First-principles data

Q: What does DFT (r2SCAN) give for Sr<sub>2</sub>NiIrIn<sub>4</sub> (Amm2, no. 38)?
A: The elastic constant C<sub>44</sub> is 29.8 GPa, the elastic constant C<sub>55</sub> is 29.9 GPa and the elastic constant C<sub>66</sub> is 55.0 GPa.

Task: estimate the DFT (r2SCAN) result for Sr4MgAg3 (Pmm2).
Answer: elastic constant C<sub>11</sub> 33.8 GPa, elastic constant C<sub>12</sub> 21.5 GPa, elastic constant C<sub>13</sub> 20.8 GPa, elastic constant C<sub>22</sub> 42.1 GPa, elastic constant C<sub>23</sub> 21.7 GPa and elastic constant C<sub>33</sub> 35.8 GPa

Task: estimate the r2SCAN+rVV10 result for C6H6I2N2O (P-1).
Answer: elastic constant C<sub>45</sub> -9.0 GPa, elastic constant C<sub>46</sub> -3.2 GPa and elastic constant C<sub>56</sub> 1.0 GPa

Task: estimate the DFT (r2SCAN) result for YPtGa (Pnma).
Answer: elastic constant C<sub>44</sub> 57.7 GPa, elastic constant C<sub>55</sub> 15.3 GPa and elastic constant C<sub>66</sub> 28.6 GPa

Q: What does DFT (r2SCAN) give for LaYSc2In4 (R-3m)?
A: The elastic constant C<sub>11</sub> is 112 GPa, the elastic constant C<sub>12</sub> is 44.5 GPa, the elastic constant C<sub>13</sub> is 30.1 GPa, the elastic constant C<sub>33</sub> is 125 GPa, the elastic constant C<sub>44</sub> is 19.8 GPa and the elastic constant C<sub>14</sub> is -19.4 GPa.

Q: What does DFT (r2SCAN) give for Dy<sub>2</sub>NiSn<sub>6</sub> (Cmmm, no. 65)?
A: The elastic constant C<sub>44</sub> is 40.1 GPa, the elastic constant C<sub>55</sub> is 60.6 GPa and the elastic constant C<sub>66</sub> is 45.2 GPa.

Q: What does r2SCAN+rVV10 give for C<sub>10</sub>H<sub>6</sub>N<sub>2</sub>O<sub>2</sub> (P-1, no. 2)?
A: The elastic constant C<sub>45</sub> is -2.5 GPa, the elastic constant C<sub>46</sub> is -1.6 GPa and the elastic constant C<sub>56</sub> is -0.3 GPa.

Task: estimate the DFT (r2SCAN) result for ZrTi4Ir (C2/m).
Answer: elastic constant C<sub>11</sub> 232 GPa, elastic constant C<sub>12</sub> 89.4 GPa, elastic constant C<sub>13</sub> 82.3 GPa, elastic constant C<sub>22</sub> 214 GPa, elastic constant C<sub>23</sub> 105 GPa and elastic constant C<sub>33</sub> 215 GPa